Computed values

La2IrPt3Ga4 in P-4m2 | r2SCAN meta-GGA | L* (CIELAB colour) 77 | colour parameter a* -1 | b* value 3 | C* value in CIELAB color space 3